DFT results

substrate-free HfO2 film with a thickness of 5 cation layers, cut parallel to the (111) plane of the polar Pca21 crystal, polar axis c, with 1 × (3 O replaced by 2 N) on each face per 45 Å² cell | r2SCAN+rVV10 (remark: not checked against measurements; the k-mesh can miss a band edge) | electron affinity from the bulk CBM at the positive polar surface: 0.89 eV | electron affinity χ of the negatively poled surface, referenced to the bulk conduction band minimum: 2.37 eV